Calculated properties

Compound & Theory & Remark & Static dielectric constant \\
\hline
melt-quenched amorphous AlTiNbOx (Al:Ti:Nb = 54:35:11) & DFT-r2SCAN & a learned potential made the glass & 15.3 \\